First-principles data

Task: estimate the AM05 result for monoclinic Ta2NbWO8 in C2/m (+2.4% biaxial strain in (001), no Poisson relaxation).
Answer: D(E) averaged from about 0.4 eV below to about 0.4 eV above E_F 0.499 states/eV per atom

Q: What does optB88-vdW give for orthorhombic AuPdSi2 in Cmcm?
A: The D(E) averaged from about 0.2 eV below to about 0.2 eV above E_F is 0.389 states/eV per atom.